compound & symmetry & system & theory & remark & surface energy [J/m²] & experiment \\
\hline
TiPtGe$_{2}$ & Pmc2$_{1}$ & (110) surface plane, 8.9-Å-thick slab & DFT (r2SCAN) & doubtful: the cells may differ in a second way, such as a distortion that only some of them made, so their differences needn't come from the stated change & 1.03 & - \\
Ag$_{2}$Al & C2/c & (100) surface plane, 10.6-Å-thick slab & EAM (force field) & - & 1.09 & - \\
ordered AgAlS$_{0.5}$Se$_{1.5}$ & C2 & (100) surface plane, 10.8-Å-thick slab & SCAN & doubtful: it includes the strain energy of another functional's geometry & 0.77 & - \\
Au$_{4}$Cu & I4/mmm & (101) surface plane, 5.7-Å-thick slab & DFT-LDA & doubtful: it includes the strain energy of another functional's geometry & 1.62 & Cu0.2Au0.8 (alloy): mean surface energy 1.14 J/m² (1123 K) \\
BaSrSi & Pnma & (100) surface, 12.6 Å film & DFT (PBEsol) & - & 0.55 & - \\
Ru$_{2}$Ir & P$\bar{3}$m1 & (10$\bar{1}$0) surface plane, 4.7-Å-thick slab & MACE-MPA-0 (machine-learned potential) & - & 2.70 & - \\
NpCu2Ge2 & I4/mmm & (100) surface, 4.0 Å film & MACE-MPA-0 (machine-learned potential) & - & 1.23 & - \\
Au$_{2}$Ga$_{2}$Sb & P6$_{3}$/mmc & (0001) surface plane, 6.4-Å-thick slab & DFT-LDA & doubtful: it includes the strain energy of another functional's geometry & 0.88 & - \\
LaCuO$_{3}$ & Pbcm & (110) surface plane, 7.6-Å-thick slab & DFT (r2SCAN) & - & 1.12 & - \\
Ag$_{7}$Al & I4/mmm & (100) surface plane, 8.1-Å-thick slab & PET-OMat-S (machine-learned potential) & - & 0.85 & - \\
BaPtNiAl$_{5}$ & Imm2 & (100) surface plane, 10.3-Å-thick slab & SOGGA & doubtful: it includes the strain energy of another functional's geometry & 1.44 & - \\
Au$_{5}$Cu$_{3}$ & P4/mmm & (110) surface plane, 10.0-Å-thick slab & DFT (r2SCAN) & - & 1.24 & - \\
ordered Ba$_{0.5}$Ca$_{1.5}$Ge & Pmc2$_{1}$ & (110) surface plane, 13.0-Å-thick slab & rev-vdW-DF2 & doubtful: it includes the strain energy of another functional's geometry & 0.73 & - \\
La$_{3}$Ga$_{2}$Ge$_{4}$ & C2/m & (001) surface plane, 8.5-Å-thick slab & PET-MAD-S 1.6 (machine-learned potential) & - & 0.58 & - \\
scheelite LuVO$_{4}$ & - & (101) surface plane, 9.0-Å-thick slab & PET-MAD-S 1.6 (machine-learned potential) & - & 1.14 & - \\
InAlAsSb & Pmmn & (100) surface, 7.5 Å film & DFT (PBEsol) & - & 0.47 & - \\
Ga$_{5}$N$_{2}$P$_{2}$Sb & R3m & (11$\bar{2}$0) surface plane, 7.3-Å-thick slab & r2SCAN+SOC & doubtful: it includes the strain energy of another functional's geometry & 0.28 & - \\
V$_{3}$Mo$_{2}$Cr$_{4}$ & P$\bar{3}$m1 & (10$\bar{1}$0) surface plane, 14.4-Å-thick slab & hybrid DFT (HSE06) & doubtful: it includes the strain energy of another functional's geometry & 3.57 & - \\
RbGeF$_{2}$Cl & P2$_{1}$/m & (010) surface plane, 18.0-Å-thick slab & DFT (r2SCAN) & - & 0.16 & - \\
Cs$_{2}$NaMnH$_{6}$ & P$\bar{3}$m1 & (11$\bar{2}$0) surface plane, 12.4-Å-thick slab & MACE-MPA-0 (machine-learned potential) & - & 0.20 & - \\
ScAgF$_{4}$ & P2$_{1}$/c & (010) surface plane, 7.8-Å-thick slab & DFT (PBEsol) & - & 0.50 & - \\
CdZn$_{2}$S$_{2}$Te & P3m1 & (11$\bar{2}$0) surface plane, 8.1-Å-thick slab & hybrid DFT (HSE06) & - & 0.27 & - \\
Sc2GeTe4 & P-1 & (001) surface, 12.8 Å film & hybrid DFT (HSE06) & doubtful: it includes the strain energy of another functional's geometry & 0.85 & - \\
AgGaTe$_{2}$ & P2$_{1}$/c & (010) surface plane, 4.1-Å-thick slab & DFT (r2SCAN) & - & 0.22 & - \\
IrPt$_{4}$Pd$_{3}$ & I4/mmm & (100) surface plane, 9.7-Å-thick slab & r2SCAN+SOC & doubtful: it includes the strain energy of another functional's geometry & 2.09 & - \\
LaPdGeN & P4/nmm & (100) surface plane, 5.9-Å-thick slab & HISS & doubtful: it includes the strain energy of another functional's geometry & 1.16 & - \\
ordered Mg$_{0.4}$Cd$_{0.6}$S$_{0.6}$Se$_{0.4}$ & Imm2 & (100) surface plane, 4.2-Å-thick slab & hybrid DFT (HSE06) & - & 0.36 & - \\
Ta$_{5}$Mo$_{3}$ & P4/mmm & (110) surface plane, 9.1-Å-thick slab & EAM (force field) & - & 2.09 & - \\
MgTiTa & P4/nmm & (110) surface plane, 6.9-Å-thick slab & PET-MAD-S 1.6 (machine-learned potential) & - & 1.76 & - \\
Ti2PtNi2 & P4/mbm & (100) surface, 6.7 Å film & DFT (PBEsol) & - & 2.53 & - \\
AuCu & Pm$\bar{3}$m & (110) surface plane, 6.5-Å-thick slab & MACE-MPA-0 (machine-learned potential) & - & 0.91 & - \\
TiWCr$_{2}$N$_{2}$ & P4mm & (110) surface plane, 8.3-Å-thick slab & OFR2 & doubtful: it includes the strain energy of another functional's geometry & 2.06 & - \\